Calculated properties

RbMgSbCl6 (No. 149); PET-OMAD-S (machine-learned potential); elastic constant C44 6.36 GPa; Poisson's ratio (Hill average) 0.338; longitudinal speed of sound in a polycrystal 2.946 km/s; transverse speed of sound in a polycrystal 1.459 km/s; elastic Debye temperature 155.0 K
SrMgSb (I4/mmm); PET-OMat-S (machine-learned potential); elastic constant C44 22.10 GPa; Poisson's ratio (Hill average) 0.227; longitudinal speed of sound in a polycrystal 4.089 km/s; transverse speed of sound in a polycrystal 2.430 km/s; elastic Debye temperature 257.9 K
CoPdNi2In (No. 156); PET-OMat-S (machine-learned potential); elastic constant C44 43.75 GPa; Poisson's ratio (Hill average) 0.381; longitudinal speed of sound in a polycrystal 4.423 km/s; transverse speed of sound in a polycrystal 1.937 km/s; elastic Debye temperature 264.6 K
SrCdOSe (No. 186); MACE-MPA-0 (machine-learned potential); elastic constant C44 20.52 GPa; Poisson's ratio (Hill average) 0.308; longitudinal speed of sound in a polycrystal 3.811 km/s; transverse speed of sound in a polycrystal 2.008 km/s; elastic Debye temperature 232.8 K
NiAuIn2 (No. 164); PET-OMat-S (machine-learned potential); elastic constant C44 31.84 GPa; Poisson's ratio (Hill average) 0.354; longitudinal speed of sound in a polycrystal 3.335 km/s; transverse speed of sound in a polycrystal 1.587 km/s; elastic Debye temperature 194.4 K
La2InCuSi2 (No. 187); PET-OMat-S (machine-learned potential); elastic constant C44 49.97 GPa; Poisson's ratio (Hill average) 0.247; longitudinal speed of sound in a polycrystal 4.630 km/s; transverse speed of sound in a polycrystal 2.685 km/s; elastic Debye temperature 309.7 K
HgZn3S3Se (No. 160); PET-OMAD-S (machine-learned potential); elastic constant C44 22.95 GPa; Poisson's ratio (Hill average) 0.328; longitudinal speed of sound in a polycrystal 4.282 km/s; transverse speed of sound in a polycrystal 2.164 km/s; elastic Debye temperature 260.2 K
TaNbW6 (No. 123); MACE-MPA-0 (machine-learned potential); elastic constant C44 109.5 GPa; Poisson's ratio (Hill average) 0.334; longitudinal speed of sound in a polycrystal 5.489 km/s; transverse speed of sound in a polycrystal 2.742 km/s; elastic Debye temperature 359.6 K
YAu4CuGa2 (No. 123); PET-OMAD-S (machine-learned potential); elastic constant C44 26.75 GPa; Poisson's ratio (Hill average) 0.410; longitudinal speed of sound in a polycrystal 3.253 km/s; transverse speed of sound in a polycrystal 1.269 km/s; elastic Debye temperature 165.6 K
Pt2AgIn (No. 123); PET-OMat-S (machine-learned potential); elastic constant C44 62.67 GPa; Poisson's ratio (Hill average) 0.337; longitudinal speed of sound in a polycrystal 3.887 km/s; transverse speed of sound in a polycrystal 1.927 km/s; elastic Debye temperature 249.8 K
WCoIrRh (I-4m2); PET-OMat-S (machine-learned potential); elastic constant C44 183.4 GPa; Poisson's ratio (Hill average) 0.265; longitudinal speed of sound in a polycrystal 5.345 km/s; transverse speed of sound in a polycrystal 3.021 km/s; elastic Debye temperature 416.7 K
ScLiSe2 (R3m); PBEsol; elastic constant C44 -3.74 GPa
CdMgSSe (No. 115); PET-MAD-S 1.6 (machine-learned potential); elastic constant C44 26.45 GPa; Poisson's ratio (Hill average) 0.351; longitudinal speed of sound in a polycrystal 4.387 km/s; transverse speed of sound in a polycrystal 2.101 km/s; elastic Debye temperature 238.6 K
In4Al2PBi5 (P3m1); PET-OMAD-S (machine-learned potential); elastic constant C44 14.59 GPa; Poisson's ratio (Hill average) 0.335; longitudinal speed of sound in a polycrystal 2.988 km/s; transverse speed of sound in a polycrystal 1.490 km/s; elastic Debye temperature 154.2 K
zinc aluminum selenide (ZnAl2Se4) (No. 82); PBEsol; elastic constant C44 36.29 GPa; Poisson's ratio (Hill average) 0.250; longitudinal speed of sound in a polycrystal 4.190 km/s; transverse speed of sound in a polycrystal 2.421 km/s; elastic Debye temperature 279.0 K
Li3Lu3Zn2Ag (No. 189); SevenNet-l3i5 (machine-learned potential); elastic constant C44 25.09 GPa; highest zone-centre vibration of the computed cell 417.4 cm⁻¹; energy of mixing from LiLuZn and LiLuAg in the P-62m structure -18.75 meV/atom; Poisson's ratio (Hill average) 0.361; longitudinal speed of sound in a polycrystal 3.250 km/s; transverse speed of sound in a polycrystal 1.514 km/s